First-principles data

DFT-r2SCAN gives intermetallic ScTi2Al5 (P4/mmm, tetragonal) a ρ_calc of 3.42 g/cm^3, an E_compound − E_competing phases of 50 meV/atom, a cohesive energy per atom of 4.36 eV atom⁻¹ and an electronic DOS g(EF) of 0.48 per eV per atom.